Computed values

formula	system	functional	remark	q for E_VBM ≤ EF ≤ E_CBM in a-InGa₃Zn₂O₈ [e]
interstitial Zn near the a-Al₂O₃/a-InGa₃Zn₂O₈ interface	0.7 Å into the amorphous InGa3Zn2O8 from interface 2, bonded to 4 O at charge +2	DFT-HSE06	one site in one model; shallow levels aren't counted; includes a wider rearrangement of the stack	2